Simulation summary

Calculations on orthorhombic Li₄CuPBrCl (#44) with rev-vdW-DF2 yield a V/N of 21.0 A^3/atom.
Calculations on trigonal RbAu₃S₂ (#164) with DFT-r2SCAN yield a V/N of 28.2 A^3/atom.
With DFT-PBEsol, we obtain for tetragonal Pb₅C₄Ge (#119) a V/N of 20.8 A^3/atom.
With N12, we obtain for CoAlSi (F-43m) a V/N of 13.2 A^3/atom.